DFT results

1. TiB (titanium monoboride) in Pnma: AM05 formation energy per atom -0.9 eV atom⁻¹ [lab value: formation enthalpy -160.25 kJ/mol, or -0.83044 eV/atom (298 K)]
2. MgS (magnesium sulfide) in F4̄3m, on the r2SCAN structure: r²SCAN with independent particles and HSE06's gap, where absorption reaches 1 per μm theoretical optical bandgap 4.54 eV